Task: estimate the LAK on r²SCAN geometries result for a Zn atom (bonded to 4 O at 1.94 to 2.14 Å) (the lower in coupling of 2 such) in amorphous GaZnO_x (Ga/Zn = 1/1) (quenched sample no. 4, free of defects) (remark: such values missed their lab check; a learned potential made the glass).
Answer: ⁶⁷Zn quadrupole coupling constant (C_Q) 18.3 MHz

Q: What does HSE06 on r²SCAN geometries give for a Zn atom (bonded to 4 O; 2.65 Å from the defect) at interstitial H (charge -1; as a hydroxyl; nearest metals Zn at 2.7 Å, In at 2.7 Å, Zn at 2.8 Å, Zn at 3.1 Å and Zn at 3.1 Å) in amorphous InZnO_x (In/Zn = 1/2) (remark: such values missed their lab check; a learned potential made the glass; it may ionize in a larger cell; metals trap two of the electrons, and in HSE06 such forms are almost never as stable as charge +1; includes a lasting rearrangement of the glass; the sign means little, as η is near 1)?
A: The ⁶⁷Zn quadrupole coupling constant (C_Q) is 22.6 MHz.